Relaxed structures from a DFT study of Al(CH3CH(CH2)CH3)Cp adsorbed on Al/Cu-terminated θ-CuAl2(101)

They can include metastable forms and reference structures, such as a clean host or a free molecule. Learned potentials proposed many of the starting structures, and made any amorphous part.

A slab (Al65C9Cu32H14), relaxed in rev-vdW-DF2 with the first 40 atoms held:
120
Lattice="14.366 0 0 -5.9777 13.0633 0 0 0 25" pbc="T T F"
Al 4.841 0.175 6
Al 9.481 1.808 6
Al -0.245 3.441 6
Al 4.395 5.074 6
Al 9.035 6.707 6
Al -0.691 8.339 6
Al 3.949 9.972 6
Al 8.589 11.605 6
Cu 0.677 1.055 6.348
Cu 5.317 2.688 6.348
Cu 9.958 4.321 6.348
Cu 0.232 5.954 6.348
Cu 4.872 7.587 6.348
Cu 9.512 9.22 6.348
Cu -0.214 10.852 6.348
Cu 4.426 12.485 6.348
Al 12.49 0.901 6.696
Al 2.764 2.534 6.696
Al 7.404 4.167 6.696
Al -2.322 5.8 6.696
Al 2.318 7.433 6.696
Al 6.958 9.066 6.696
Al -2.768 10.699 6.696
Al 1.872 12.332 6.696
Al 7.045 1.556 7.896
Al 11.685 3.189 7.896
Al 1.959 4.822 7.896
Al 6.599 6.455 7.896
Al -3.127 8.088 7.896
Al 1.513 9.721 7.896
Al 6.153 11.353 7.896
Al -3.573 12.986 7.896
Cu 4.492 1.402 8.244
Cu 9.132 3.035 8.244
Cu -0.594 4.668 8.244
Cu 4.046 6.301 8.244
Cu 8.686 7.934 8.244
Cu -1.04 9.567 8.244
Cu 3.6 11.2 8.244
Cu 8.24 12.833 8.244
Al 10.03 0.642 8.586
Al 0.309 2.282 8.591
Al 4.955 3.914 8.584
Al 9.58 5.542 8.584
Al -0.135 7.175 8.588
Al 4.506 8.806 8.585
Al 9.114 10.431 8.583
Al -0.575 12.084 8.567
Al -2.343 5.737 9.729
Al -2.811 10.675 9.694
Al 12.462 0.853 9.761
Al 2.757 2.496 9.754
Al 7.388 4.116 9.772
Al 2.306 7.373 9.765
Al 6.929 9.012 9.765
Al 1.859 12.281 9.761
Cu 3.635 0.109 10.133
Cu 8.268 1.725 10.148
Cu -1.455 3.356 10.147
Cu 7.832 6.631 10.146
Cu 2.752 9.886 10.147
Cu 7.369 11.528 10.146
Cu 3.198 4.986 10.151
Cu -1.884 8.278 10.178
Al 5.716 1.541 10.512
Al 10.356 3.154 10.514
Al 0.66 4.741 10.496
Al 5.281 6.423 10.508
Al 9.927 8.074 10.534
Al 0.221 9.673 10.5
Al 4.824 11.317 10.505
Al -4.913 12.973 10.473
Al 9.522 5.484 11.632
Al -0.169 7.066 11.586
Al 9.084 10.37 11.603
Al -0.624 12.003 11.571
Al 9.948 0.579 11.653
Al 0.225 2.213 11.66
Al 4.882 3.854 11.664
Al 4.446 8.744 11.653
Cu 7.422 0.34 12.037
Cu 12.061 1.974 12.037
Cu 2.356 3.594 12.045
Cu 6.994 5.246 12.038
Cu -2.72 6.85 11.964
Cu 1.919 8.495 12.038
Cu 6.556 10.146 12.044
Cu -3.177 11.784 11.952
Al 2.749 1.198 12.327
Al 6.966 7.751 12.35
Al -2.476 9.498 12.344
Al 1.908 11.013 12.342
Al 6.466 12.641 12.337
Al 7.395 2.848 12.355
Al 12.037 4.471 12.35
Al 2.33 6.098 12.356
Al -3.96 11.944 14.123
H -0.7 8.713 14.162
H -0.069 0.269 14.491
C -1.513 9.343 14.534
H -3.262 7.915 14.638
C -2.856 8.909 14.824
C -1.354 10.644 15.046
H -0.449 11.245 14.989
C -5.514 12.62 15.153
H 8.15 11.777 15.301
C -3.514 9.949 15.496
H 1.168 2.207 15.625
C -2.582 11.045 15.629
H 2.62 1.218 15.864
H -4.513 9.896 15.925
C 1.643 1.481 16.306
H -2.703 11.895 16.306
C 0.742 0.257 16.495
H 13.244 1.377 16.549
C 13.797 0.661 17.18
H -4.718 12.608 17.169
H 1.836 1.991 17.262
H 7.17 12.851 17.342
H -0.385 1.138 18.155

A slab (Al65C9Cu32H14), relaxed in rev-vdW-DF2 with the first 40 atoms held:
120
Lattice="14.366 0 0 -5.9777 13.0633 0 0 0 25" pbc="T T F"
Al 4.841 0.175 6
Al 9.481 1.808 6
Al -0.245 3.441 6
Al 4.395 5.074 6
Al 9.035 6.707 6
Al -0.691 8.339 6
Al 3.949 9.972 6
Al 8.589 11.605 6
Cu 0.677 1.055 6.348
Cu 5.317 2.688 6.348
Cu 9.958 4.321 6.348
Cu 0.232 5.954 6.348
Cu 4.872 7.587 6.348
Cu 9.512 9.22 6.348
Cu -0.214 10.852 6.348
Cu 4.426 12.485 6.348
Al 12.49 0.901 6.696
Al 2.764 2.534 6.696
Al 7.404 4.167 6.696
Al -2.322 5.8 6.696
Al 2.318 7.433 6.696
Al 6.958 9.066 6.696
Al -2.768 10.699 6.696
Al 1.872 12.332 6.696
Al 7.045 1.556 7.896
Al 11.685 3.189 7.896
Al 1.959 4.822 7.896
Al 6.599 6.455 7.896
Al -3.127 8.088 7.896
Al 1.513 9.721 7.896
Al 6.153 11.353 7.896
Al -3.573 12.986 7.896
Cu 4.492 1.402 8.244
Cu 9.132 3.035 8.244
Cu -0.594 4.668 8.244
Cu 4.046 6.301 8.244
Cu 8.686 7.934 8.244
Cu -1.04 9.567 8.244
Cu 3.6 11.2 8.244
Cu 8.24 12.833 8.244
Al 10.022 0.652 8.595
Al 0.309 2.274 8.584
Al 4.949 3.9 8.595
Al 9.598 5.556 8.562
Al -0.135 7.172 8.588
Al 4.504 8.817 8.586
Al 9.146 10.446 8.582
Al -0.599 12.074 8.583
Al 7.39 4.15 9.725
Al 1.852 12.266 9.718
Al 12.473 0.846 9.763
Al 2.732 2.478 9.762
Al -2.335 5.748 9.759
Al 2.298 7.38 9.764
Al 6.947 9.024 9.752
Al -2.79 10.649 9.764
Cu 3.626 0.095 10.149
Cu -1.443 3.355 10.145
Cu 3.176 4.995 10.14
Cu 7.824 6.638 10.131
Cu -1.9 8.258 10.14
Cu 2.738 9.885 10.147
Cu 7.386 11.521 10.15
Cu 8.269 1.769 10.212
Al 5.706 1.514 10.511
Al 10.388 3.143 10.499
Al 0.632 4.788 10.509
Al 5.272 6.419 10.485
Al 9.908 8.067 10.516
Al 0.187 9.677 10.505
Al 4.844 11.288 10.493
Al -4.901 12.955 10.506
Al 9.556 5.474 11.549
Al 9.99 0.553 11.599
Al 4.87 3.854 11.586
Al -0.67 11.99 11.635
Al 0.238 2.22 11.65
Al -0.215 7.107 11.652
Al 4.407 8.743 11.655
Al 9.076 10.382 11.65
Cu 7.437 0.279 11.942
Cu 12.081 1.968 12.039
Cu 2.35 3.612 12.036
Cu 7.006 5.253 12.008
Cu -2.732 6.878 12.028
Cu 1.888 8.497 12.037
Cu 6.541 10.129 12.033
Cu -3.193 11.777 12.042
Al 2.727 1.212 12.348
Al 12.057 4.479 12.345
Al 6.869 7.729 12.333
Al -2.756 9.388 12.337
Al 6.507 12.631 12.349
Al 7.34 2.877 12.379
Al 2.307 6.109 12.351
Al 1.85 10.981 12.354
Al 7.937 5.545 14.136
H 5.504 1.603 14.206
H 9.082 8.457 14.269
H 8.194 1.451 14.523
C 6.143 2.386 14.615
C 7.578 2.336 14.688
H 10.241 6.28 14.893
C 5.711 3.58 15.199
H 4.681 3.926 15.26
C 9.233 6.548 15.266
C 9.096 8.078 15.313
C 8.015 3.501 15.378
H 6.906 8.076 15.463
H -3.129 8.455 15.522
H 9.029 3.675 15.737
C 6.85 4.277 15.682
C 7.785 8.499 15.981
C 10.291 8.728 16.016
H 7.665 9.593 15.982
H -4.156 9.828 16.014
H 9.177 6.147 16.298
H 6.823 5.141 16.351
H 7.758 8.153 17.028
H 10.351 8.393 17.065

A slab (Al65C9Cu32H14), relaxed in rev-vdW-DF2 with the first 40 atoms held:
120
Lattice="14.366 0 0 -5.9777 13.0633 0 0 0 25" pbc="T T F"
Al 4.841 0.175 6
Al 9.481 1.808 6
Al -0.245 3.441 6
Al 4.395 5.074 6
Al 9.035 6.707 6
Al -0.691 8.339 6
Al 3.949 9.972 6
Al 8.589 11.605 6
Cu 0.677 1.055 6.348
Cu 5.317 2.688 6.348
Cu 9.958 4.321 6.348
Cu 0.232 5.954 6.348
Cu 4.872 7.587 6.348
Cu 9.512 9.22 6.348
Cu -0.214 10.852 6.348
Cu 4.426 12.485 6.348
Al 12.49 0.901 6.696
Al 2.764 2.534 6.696
Al 7.404 4.167 6.696
Al -2.322 5.8 6.696
Al 2.318 7.433 6.696
Al 6.958 9.066 6.696
Al -2.768 10.699 6.696
Al 1.872 12.332 6.696
Al 7.045 1.556 7.896
Al 11.685 3.189 7.896
Al 1.959 4.822 7.896
Al 6.599 6.455 7.896
Al -3.127 8.088 7.896
Al 1.513 9.721 7.896
Al 6.153 11.353 7.896
Al -3.573 12.986 7.896
Cu 4.492 1.402 8.244
Cu 9.132 3.035 8.244
Cu -0.594 4.668 8.244
Cu 4.046 6.301 8.244
Cu 8.686 7.934 8.244
Cu -1.04 9.567 8.244
Cu 3.6 11.2 8.244
Cu 8.24 12.833 8.244
Al 10.041 0.657 8.569
Al 0.299 2.274 8.585
Al 4.95 3.915 8.59
Al 9.593 5.547 8.583
Al -0.154 7.172 8.582
Al 4.497 8.81 8.588
Al 9.145 10.439 8.584
Al -0.6 12.063 8.589
Al 2.735 2.488 9.749
Al 2.294 7.363 9.715
Al 1.844 12.315 9.705
Al 12.475 0.853 9.758
Al 7.398 4.129 9.758
Al -2.342 5.748 9.771
Al 6.943 9.006 9.762
Al -2.799 10.643 9.769
Cu 3.619 0.094 10.138
Cu 8.273 1.747 10.14
Cu -1.46 3.359 10.148
Cu 3.184 4.987 10.144
Cu -1.9 8.263 10.149
Cu 7.387 11.519 10.143
Cu 7.835 6.619 10.152
Cu 2.748 9.916 10.189
Al 5.704 1.545 10.472
Al 10.356 3.168 10.513
Al 0.629 4.78 10.505
Al 5.296 6.376 10.497
Al 9.916 8.055 10.508
Al 0.186 9.697 10.528
Al 4.851 11.315 10.504
Al -4.907 12.945 10.501
Al 9.985 0.571 11.592
Al -0.218 7.1 11.63
Al 4.467 8.706 11.579
Al -0.671 12.012 11.612
Al 0.218 2.207 11.651
Al 4.858 3.848 11.659
Al 9.518 5.482 11.661
Al 9.076 10.377 11.653
Cu 1.909 8.449 11.941
Cu 7.438 0.364 11.961
Cu 12.062 1.976 12.038
Cu 2.329 3.6 12.029
Cu 6.992 5.227 12.046
Cu -2.742 6.878 12.04
Cu 6.556 10.13 12.031
Cu -3.183 11.777 12.046
Al 2.718 1.209 12.306
Al 7.373 2.832 12.344
Al 1.964 11.087 12.334
Al 6.541 12.649 12.335
Al 12.033 4.482 12.355
Al 2.299 6.083 12.351
Al 6.962 7.734 12.353
Al -2.782 9.379 12.356
Al 6.616 0.497 14.124
H 4.299 10.696 14.122
H 4.547 1.838 14.38
H 1.897 9.443 14.414
C 3.392 11.132 14.545
C 2.091 10.506 14.57
C 5.103 1.267 15.151
H 2.326 1.459 15.241
C 3.294 12.372 15.163
H 10.074 0.037 15.27
C 1.21 11.374 15.272
H -2.12 12.563 15.377
H 0.188 11.132 15.559
C 1.95 12.545 15.622
H 5.529 2.051 15.812
C 4.108 0.408 15.962
C 2.8 1.176 16.194
H 7.612 0.223 16.36
H 2.078 0.573 16.766
H 2.995 2.105 16.756
H -0.373 12.445 17.22
C -1.293 13.037 17.313
H 4.92 0.859 17.927
H -2.02 12.43 17.872

A slab (Al65C9Cu32H14), relaxed in rev-vdW-DF2 with the first 40 atoms held:
120
Lattice="14.366 0 0 -5.9777 13.0633 0 0 0 25" pbc="T T F"
Al 4.841 0.175 6
Al 9.481 1.808 6
Al -0.245 3.441 6
Al 4.395 5.074 6
Al 9.035 6.707 6
Al -0.691 8.339 6
Al 3.949 9.972 6
Al 8.589 11.605 6
Cu 0.677 1.055 6.348
Cu 5.317 2.688 6.348
Cu 9.958 4.321 6.348
Cu 0.232 5.954 6.348
Cu 4.872 7.587 6.348
Cu 9.512 9.22 6.348
Cu -0.214 10.852 6.348
Cu 4.426 12.485 6.348
Al 12.49 0.901 6.696
Al 2.764 2.534 6.696
Al 7.404 4.167 6.696
Al -2.322 5.8 6.696
Al 2.318 7.433 6.696
Al 6.958 9.066 6.696
Al -2.768 10.699 6.696
Al 1.872 12.332 6.696
Al 7.045 1.556 7.896
Al 11.685 3.189 7.896
Al 1.959 4.822 7.896
Al 6.599 6.455 7.896
Al -3.127 8.088 7.896
Al 1.513 9.721 7.896
Al 6.153 11.353 7.896
Al -3.573 12.986 7.896
Cu 4.492 1.402 8.244
Cu 9.132 3.035 8.244
Cu -0.594 4.668 8.244
Cu 4.046 6.301 8.244
Cu 8.686 7.934 8.244
Cu -1.04 9.567 8.244
Cu 3.6 11.2 8.244
Cu 8.24 12.833 8.244
Al 10.035 0.641 8.584
Al 0.309 2.267 8.596
Al 4.958 3.923 8.562
Al 9.592 5.54 8.588
Al -0.136 7.184 8.587
Al 4.507 8.813 8.582
Al 9.127 10.441 8.582
Al -0.595 12.083 8.594
Al 2.75 2.518 9.726
Al -2.788 10.633 9.717
Al 12.458 0.845 9.763
Al 7.391 4.115 9.758
Al -2.342 5.747 9.764
Al 2.308 7.39 9.753
Al 6.936 9.015 9.764
Al 1.855 12.276 9.763
Cu 8.284 1.721 10.145
Cu -1.462 3.362 10.14
Cu 3.185 5.005 10.131
Cu 7.826 6.625 10.14
Cu -1.901 8.251 10.147
Cu 2.747 9.887 10.15
Cu 7.375 11.525 10.149
Cu 3.629 0.136 10.212
Al 5.749 1.508 10.498
Al 10.359 3.155 10.509
Al 0.634 4.785 10.486
Al 5.269 6.434 10.516
Al 9.913 8.043 10.505
Al 0.205 9.654 10.492
Al 4.825 11.321 10.506
Al -4.911 12.945 10.511
Al 4.917 3.84 11.546
Al 0.232 2.221 11.588
Al 9.056 10.357 11.635
Al -0.627 11.982 11.597
Al 9.965 0.586 11.65
Al 9.512 5.473 11.652
Al -0.232 7.109 11.655
Al 4.436 8.748 11.651
Cu -3.181 11.709 11.94
Cu 7.442 0.334 12.039
Cu 12.077 1.979 12.037
Cu 2.368 3.621 12.011
Cu 6.995 5.245 12.027
Cu -2.752 6.864 12.037
Cu 1.902 8.495 12.034
Cu 6.533 10.143 12.042
Al 7.419 2.846 12.344
Al 2.231 6.096 12.336
Al 6.97 7.755 12.338
Al 1.868 10.997 12.349
Al 6.478 12.642 12.348
Al 2.706 1.245 12.379
Al 12.034 4.476 12.351
Al -2.79 9.348 12.354
Al 3.315 3.915 14.133
H -5.087 13.031 14.219
H 4.446 6.837 14.286
H -2.394 12.875 14.508
C 1.534 0.75 14.623
C 2.971 0.697 14.682
H 5.625 4.664 14.867
C 1.111 1.943 15.213
H 0.082 2.291 15.285
C 4.62 4.917 15.256
C 4.468 6.445 15.325
C 3.416 1.86 15.369
H 2.279 6.424 15.481
H 6.607 6.831 15.531
H 4.435 2.035 15.714
C 2.256 2.638 15.685
C 3.157 6.845 16.004
C 5.661 7.095 16.03
H 3.029 7.938 16.024
H 5.575 8.194 16.037
H 4.58 4.502 16.284
H 2.238 3.499 16.358
H 3.135 6.48 17.045
H 5.726 6.751 17.076
